First-principles data

With DFT-PBEsol, we obtain for a Ru(Co) center in AlNiCoFe (F-43m) (1 of 8 replaced) a N(E) within ~0.4 eV of EF of 0.952 states/eV per atom, a spin polarization P close to the Fermi level of -55.12 % and a largest local spin magnetic moment μ_spin of 2.751 μB.